{"formula": "MgBiS₂Br (100)", "sg": "#12", "case": "film thickness 18.9 Å", "xc": "DFT (PBEsol)", "conduction band minimum below the vacuum level [eV]": 3.9}